According to RPBE//rev-vdW-DF2, AlH<sub>2</sub>F/RuAl(110) with mixed Al/Ru termination (remark: the same calculation in rev-vdW-DF2 missed its lab check on binding energies) has an adsorption free energy in the harmonic approximation at 200 °C and 10 Pa of -2.08 eV, an adsorption free energy in the harmonic approximation at 300 °C and 10 Pa of -1.84 eV and an adsorption free energy in the harmonic approximation at 400 °C and 10 Pa of -1.60 eV.